At the hybrid DFT (HSE06) level, the (10-11) surface of Ti2SnO6 (P-31m) (12.4 Å film) shows a surface energy of 0.81 J/m2.

At the hybrid DFT (HSE06) level, the (10-10) surface plane of CaSb (P6_3/mmc) (12.3 Å slab) (remark: doubtful: the cells may differ in a second way, such as a distortion that only some of them made, so their differences needn't come from the stated change) shows a surface energy of 0.48 J/m2.

According to DFT-PBEsol, the (100) surface plane of Sc2MoGa5 (I4mm) (6.1 Å slab) has a surface energy of 1.46 J/m2.

According to DFT (r2SCAN), the (001) surface of RhPt8Al2 (C2/m) (11.8 Å film) has a surface energy of 1.89 J/m2.

According to DFT (r2SCAN), the (001) surface plane of Ti5Ru6As (Immm) (19.3 Å slab) has a surface energy of 2.84 J/m2.

At the MACE-MPA-0 (machine-learned potential) level, the (11-20) surface of ZrTi2VN4 (R-3m) (6.0 Å film) shows a surface energy of 2.09 J/m2.

At the DFT-PBEsol level, the (100) surface plane of La2Pd4P3 (I-4m2) (6.2 Å slab) shows a surface energy of 1.48 J/m2.

At the DFT-PBEsol level, the (110) surface plane of Ag2In3 (C2/m) (9.0 Å slab) shows a surface energy of 0.56 J/m2.

At the rMS-RPBEl level, the (110) surface plane of HgSb2 (I4_1/amd) (8.2 Å slab) (remark: doubtful: it includes the strain energy of another functional's geometry) shows a surface energy of 0.05 J/m2.

According to DFT (r2SCAN), the (11-20) surface plane of FrLuS2 (P6_3/mmc) (6.0 Å slab) has a surface energy of 0.61 J/m2.

According to DFT-PBEsol, the (010) surface plane of Ba2HgAsSb (P2_1/m) (7.1 Å slab) has a surface energy of 0.61 J/m2.

According to DFT-PBEsol, the (010) surface plane of HfPdSb (Pnma) (4.4 Å slab) has a surface energy of 1.08 J/m2.

At the DFT-PBEsol level, the (110) surface of Nb4VC5 (C2/m) (8.8 Å film) shows a surface energy of 3.40 J/m2.

According to DFT (r2SCAN), the (100) surface plane of La3Zn2Ga (Cmmm) (7.8 Å slab) has a surface energy of 0.84 J/m2.

According to HSE12s, the (100) surface plane of Mg3Si2 (P4_32_12) (7.8 Å slab) (remark: doubtful: it includes the strain energy of another functional's geometry) has a surface energy of 0.70 J/m2.

According to PET-OMat-S (machine-learned potential), the (100) surface plane of MoIr4Cu3Al4 (C2) (12.2 Å slab) has a surface energy of 2.03 J/m2.

According to DFT (LDA), the (100) surface of MnAgZn (P4/nmm) (4.2 Å film) (remark: doubtful: it includes the strain energy of another functional's geometry) has a surface energy of 2.45 J/m2.

At the HISS+SOC level, the (101) surface of Ba4SnP (P4/mmm) (13.7 Å film) (remark: doubtful: it includes the strain energy of another functional's geometry) shows a surface energy of 0.34 J/m2.

At the MEAM (force field) level, the (110) surface plane of FePt8 (I4/mmm) (11.7 Å slab) shows a surface energy of 2.28 J/m2.

At the hybrid DFT (HSE06) level, the (11-20) surface plane of SrRhAs (P6_3/mmc) (8.3 Å slab) (remark: doubtful: it includes the strain energy of another functional's geometry) shows a surface energy of 0.84 J/m2.

At the DFT-PBEsol level, the (110) surface plane of Sc5RhPd4 (P4/mmm) (9.2 Å slab) shows a surface energy of 1.39 J/m2.

According to hybrid DFT (HSE06), the (0001) surface plane of Nb2Mo3 (R-3m) (9.2 Å slab) (remark: doubtful: it includes the strain energy of another functional's geometry) has a surface energy of 3.62 J/m2.

At the DFT-PBEsol level, the (110) surface plane of Ti4RhPd (P4/mmm) (8.6 Å slab) shows a surface energy of 2.25 J/m2.

According to DFT-PBEsol, the (10-10) surface of ZrMoN2 (P31m) (15.1 Å film) has a surface energy of 3.25 J/m2.

At the r²SCAN+SOC level, the (010) surface plane of Zr2TiN (Immm) (8.1 Å slab) shows a surface energy of 1.92 J/m2.

At the DFT (r2SCAN) level, the (110) surface plane of Heusler TiFe2Al (6.1 Å slab) (remark: doubtful) shows a surface energy of 2.18 J/m2.

At the hybrid DFT (HSE06) level, the (100) surface plane of Ni5Sn (Cmmm) (7.3 Å slab) (remark: doubtful: it includes the strain energy of another functional's geometry) shows a surface energy of 1.52 J/m2.

According to SOGGA, the (110) surface plane of MnP-type iridium monosilicide (5.6 Å slab) (remark: doubtful: it includes the strain energy of another functional's geometry) has a surface energy of 2.56 J/m2.

According to DFT (LDA), the (101) surface of HfPd4Zn5 (P4/mmm) (12.1 Å film) (remark: doubtful: it includes the strain energy of another functional's geometry) has a surface energy of 2.19 J/m2.

At the PET-OMat-S (machine-learned potential) level, the (101) surface of MgPd5Ag4 (P4/mmm) (6.2 Å film) shows a surface energy of 1.27 J/m2.

According to PET-OMat-S (machine-learned potential), the (010) surface plane of YAlN2 (Pna2_1) (3.5 Å slab) has a surface energy of 1.21 J/m2.

According to MACE-MPA-0 (machine-learned potential), the (001) surface of IrBi2 (C2/m) (11.4 Å film) has a surface energy of 0.39 J/m2.